Computed values

Formula, Case, Functional, Length of the reacting Ir–O bond in the first reactant [angstrom], Mayer bond order of the reacting Ir-O bond in the first reactant, Hirshfeld charge q_Ir in reactant 1 [e], Length of the reacting H–Si bond in the second reactant [angstrom], Second-reactant Mayer bond order for the H–Si bond that undergoes reaction
gas-phase reaction (cod)Ir(acac) + SiHCl3 → (cod)Ir(SiCl3) + acacH, "Hacac: acetylacetone (enol), acac: acetylacetonate, cod: 1,5-cyclooctadiene", ωB97X-D3(BJ), 2.06, 0.87, 0.20, 1.47, 0.94